Calculated properties

rhombohedral Li2PtAl2 [R-3m]
functional: r2SCAN meta-GGA
calculated band gap: 0.0 eV

Eu4N2BrCl [P-6m2]
functional: HSE06 hybrid DFT
calculated band gap: 0.8 eV